At the r2SCAN+rVV10 level, a free-standing (111) film of 5 cation layers cut from monoclinic (P21/c) Hf0.5Zr0.5O2 (Hf and Zr in alternate planes, with 1 H2O taken up on each face per 49 Å² cell) (remark: not checked against measurements) shows an energy relative to the bulk monoclinic (P21/c) phase and free H2O at 0 K of 321.8 meV per cation.
At the r2SCAN on r2SCAN+rVV10 geometries level, a slab model of the orthorhombic Pca21 HfO2 (010) surface (free-standing, 6 cation layers) (polar axis ∥ c, double-sided H2O adsorption at 3 per 26 Å² per face) (remark: not checked against measurements) shows an energy relative to the bulk monoclinic (P21/c) phase and free H2O at 0 K of -82.3 meV per cation and an energy of the crystal that it was cut from relative to the bulk monoclinic (P21/c) phase of 61.7 meV per cation.
At the one-shot HSE06 on r2SCAN+rVV10 orbitals and geometries level, a slab model of the orthorhombic Pca21 ZrO2 (100) surface (free-standing, 6 cation layers) (polar axis ∥ c, double-sided H2O adsorption at 3 per 26 Å² per face) (remark: not checked against measurements) shows an energy relative to the bulk monoclinic (P21/c) phase and free H2O at 0 K of -17.2 meV per cation and an energy of the crystal that it was cut from relative to the bulk monoclinic (P21/c) phase of 62.4 meV per cation.